{"compound": "10H-ZnS", "system": "+0.5% (0001) biaxial strain", "method": "PET-MAD-S 1.6+D3(BJ) (machine-learned potential)", "total energy per atom referenced to zero strain [meV per atom]": 0.471, "mean in-plane stress (negative in compression) [GPa]": 0.778}
{"compound": "In2GaAlO6 (indium gallium aluminum oxide)", "space_group": "R3", "system": "+2% (11-20) biaxial strain", "method": "SevenNet-l3i5 (machine-learned potential)", "total energy per atom referenced to zero strain [meV per atom]": 7.851, "mean in-plane stress (negative in compression) [GPa]": 5.460}